Computed values

Within PBE, F₃Ni₂P₃Ti₂ (#146) is found to have an electronic density of states near the Fermi level (within about 0.2 eV) of 0.676 states/eV per atom.

ordered Ti₀.₅Zr₀.₅N (#187) was studied in PBE, where its electronic density of states near the Fermi level (within about 0.2 eV) equals 0.289 states/eV per atom.

Within PBE, MgSc₇ (#187) (-1.2% biaxial strain in the (0001) plane) is found to have an electronic density of states near the Fermi level (within about 0.2 eV) of 1.882 states/eV per atom.

Within PBEsol, TiHf (Pmm2) (-1% uniaxial strain along [100]) is found to have an electronic density of states near the Fermi level (within about 0.2 eV) of 0.880 states/eV per atom, an E_strain of 1.416 meV per atom and a stress along the uniaxial loading direction (positive for tension) of -2.224 GPa.